At the PBEsol level, Nb4C3Si MAX phase (+1.2% shear deformation between [0001] and [1-100]) shows a mean distance to the nearest neighbour of 2.243 Å, a shortest distance from C to its first shell of neighbours of 2.155 Å and a longest distance from C to its first shell of neighbours of 2.255 Å.
According to PBE, GeS (P6_3/mmc, No. 194) (remark: doubtful: it includes the strain energy of another functional's geometry) has an energy relative to the rocksalt structure of 84.90 meV/atom.